First-principles data

| Compound | Space group | Case | Method | Remark | Result |
|---|---|---|---|---|---|
| CdPb5S6 | C2/m | - | hybrid DFT (HSE06) | - | Debye temperature (elastic) 217.9 K |
| RhCo4Pt3 | C2/m | - | DFT-PBEsol | - | isotropic aggregate VP 5.205 km/s; speed of sound (shear waves, polycrystal) 2.745 km/s; Debye temperature (elastic) 390.3 K |
| TaNb2Mo3 | Cmm2 | (100) surface, 9.6 Å thick | rev-vdW-DF2 | - | DOS within ~0.2 eV of EF 1.077 states/eV per atom |
| Sr3Ni4Cu4 | I-42m | Cd substituting for Cu, 1 in 12 | DFT (r2SCAN) | - | unit-cell parameter a 7.432 angstrom; c-axis length 7.430 angstrom; average distance from the impurity site to the 4 nearest atoms 2.589 angstrom; volumetric strain based on volume per atom 1.807 % |
| Sr2Pd3P3 | Immm | - | r2SCAN+SOC | doubtful: it includes the strain energy of another functional's geometry | formation energy from the elements -1.01 eV/atom |
| W2SnS5Te | Cm | sheet, 1-layer-thick film | vdW-DF-C09 | doubtful | EA 5.46 eV |
| SrCaSn | F-43m | (110) surface, 10.9 Å thick | hybrid DFT (HSE06) | - | calculated lowest direct bandgap 1.017 eV |
| Pb2Ti3O8 | C2/m | (110) surface, 16.0 Å thick | MACE-MPA-0 (machine-learned potential) | - | surface energy 0.44 J/m2 |
| Sr2Bi3 | Pnna | - | SCAN+rVV10 | - | DOS within ~0.4 eV of EF 0.350 states/eV per atom |
| Ta3WMo4Ru4Pt4 | Immm | - | hybrid DFT (HSE06) | - | formation energy from the elements -0.38 eV/atom |
| GeSb2SeTe3 | Pm | - | DFT (LDA) | doubtful: it includes the strain energy of another functional's geometry | formation energy from the elements -0.11 eV/atom |
| Ca2SnS4 | Pbam | (100) surface, 7.0 Å thick | DFT (r2SCAN) | - | surface energy 0.93 J/m2 |
| Ba2CoAgN | P4/mmm | - | HSEsol | - | DOS within ~0.4 eV of EF 0.391 states/eV per atom |
| Au3ZnSn3 | R-3 | - | DFT-PBEsol | - | formation energy from the elements -0.10 eV/atom |
| B2 W0.5Mo0.5 | - | neutral Mo-on-W antisite, 32-atom supercell | DFT (r2SCAN) | - | DOS within ~0.4 eV of EF 0.495 states/eV per atom |
| La4AuBr5 | C2/m | Te substituting for Br (site 2 of 3), substitution level 1/15 | DFT (r2SCAN) | - | substitution energy 0.55 eV |
| RaAs2O6 | P-31m | - | HISS | - | calculated lowest direct bandgap 6.510 eV |
| W3Se5Te | Cm | - | r2SCAN+D3(BJ) | - | formation energy from the elements -0.51 eV/atom |
| ScZnGaO4 | Imma | Cd substituting for Ga, substitution level 1/4 | hybrid DFT (HSE06) | doubtful: it includes the strain energy of another functional's geometry | substitution energy 4.60 eV |
| La3Ru2Zn9 | C2/m | - | vdW-DF3-opt2 | - | DOS within ~0.4 eV of EF 0.645 states/eV per atom |
| VWB4 | Pmmm | - | SCAN | doubtful: it includes the strain energy of another functional's geometry | enthalpy of mixing ΔH_mix from the P6/mmm end members VB2 and WB2 -10.09 meV/atom |
| V4AlC2P | P-6m2 | (11-20) surface, 7.4 Å thick | OFR2 | - | calculated E_gap 0.00 eV |
| Ga3N2P | P3m1 | neutral Ga vacancy (next to 3 N), 24-atom cell, from the pure elements | DFT (r2SCAN) | - | defect formation enthalpy ΔHf 4.68 eV |
| MgFe6Ge4 | R-3m | (10-11) surface, 12.6 Å thick | DFT-PBEsol | - | surface energy 1.68 J/m2 |